{"compound": "Li5Zr3Se8", "space_group": "R-3m", "method": "r2SCAN+rVV10", "cell volume per atom [A^3/atom]": 20.1}